Computed values

NbTaW$_{4}$CN$_{5}$ (space group Pm, No. 6) was studied in MACE-MPA-0 (machine-learned potential), where its shear modulus (Hill average) equals 147.1 GPa, its Young's modulus (Hill average) equals 390.2 GPa, its Poisson's ratio (Hill average) equals 0.327, its longitudinal speed of sound in a polycrystal equals 6.237 km/s, its transverse speed of sound in a polycrystal equals 3.165 km/s and its elastic Debye temperature equals 485.6 K.
Within DD-r2SCANH, COS (space group R3m) (at 2 GPa) is found to have a calculated band gap of 7.63 eV.
S (space group P3$_{2}$21, No. 154) (under biaxial strain of +4.5% in the (11-20) plane) was studied in HSE06+D3, where its strain normal to the (11-20) plane equals -2.470 %.
TaNb$_{2}$Se$_{6}$H$_{3}$ (space group Cm, No. 8) (ordering with Cm symmetry, 33% of pairs unlike) was studied in r2SCAN+D3(BJ), where its volume equals 16.8 Å³/atom.
Within HSE06, Cu₄Cd₂Ge₂SeSTe₆ (space group No. 8) (+3% biaxial strain in the (001) plane) is found to have a calculated band gap of 0.62 eV.
SnGe3C10 (space group R3m) was studied in PBEsol, where its calculated band gap equals 0.00 eV.
Within vdW-DF-cx, Mg4SSe3 (space group Amm2) (+1.2% biaxial strain in the (001) plane) is found to have a hole mass (harmonic mean over directions) of 0.633 m_e.
Zn6NSbBi2 (space group Fm-3m) was studied in PET-OMat-S (machine-learned potential) (remark: without LO-TO splitting), where its highest zone-center phonon equals 358 cm-1.
Within r2SCAN, La$_{4}$RuAg$_{3}$ (space group Pmm2, No. 25) is found to have a lowest optical phonon at the zone centre (negative if imaginary) of 28.41 cm⁻¹.
Within HSE06@PBE, GaAl$_{3}$As$_{2}$P$_{2}$ (space group Pm, No. 6) (-1.5% strain applied along the [010] axis) is found to have a calculated smallest direct gap of 2.047 eV.
Hf3Zr6Ti3Fe2Se4 (space group P31m) (at 6 GPa) was studied in MS-B86bl, where its density of states within about 0.4 eV of the Fermi level equals 0.736 states/eV per atom.
Mg$_{2}$CdHgSeTe$_{3}$ (space group Pm, No. 6) was studied in r2SCAN, where its hole mass (harmonic mean over directions) equals 0.395 m_e.